DFT results

Within PBEsol, TiCuAl₆ in Fm3̄m, cubic (remark: without LO-TO splitting) is found to have a highest-frequency Γ mode without LO–TO splitting of 387 1/cm.